crystal; space group; case; theory; vacuum work function [eV]
Ti2NbSb; -; (110)-oriented slab, about 10 Å thick (on the ordered crystal's own axes), with As for the outermost Sb; PBEsol; 4.20
Ag2Cu3 (100); P4/mmm, #123; 9.7 Å film; HISS; 4.16
VCoSi (001); Pnma, #62; 6.8 Å film; optPBE-vdW; 4.57
TiRh4Al5 (110); P4/mmm, #123; 8.3 Å film; r²SCAN+SOC; 4.69
MoIr3; P63/mmc; (10-10) surface, 9.5 Å film; LDA; 4.84
MgCu5 (100); C2/m, #12; 11.6 Å film; WC; 4.11
Ta5Mo (010); Cmmm, #65; 13.8 Å film; LDA; 5.00
Ta2Mo (10-10); P-3m1, #164; 11.9 Å film; vdW-DF3-opt1; 4.23
LaRuZn; -; (10-10)-oriented slab, about 12 Å thick (on the ordered crystal's own axes), with Y for the outermost La; PBEsol; 3.14
La2AlSi (010); Pmc21, #26; 6.1 Å film; HISS+SOC; 3.22
Ir3Cu2 (0001); R-3m, #166; 10.7 Å film; optB88-vdW; 6.07
Ti4CN3; P2/c; (110) surface, 7.6 Å film; PBEsol; 2.92